DFT results

SOGGA11 run on Ga5 Mn1 Zr1 in P4/mmm, Pb replacing Ga (12-fold site), 1/20 substitution finished: density of states N(E) averaged over approximately EF ± 0.4 eV = 0.579 states/eV per atom, maximum local spin moment = 0.000 μ_B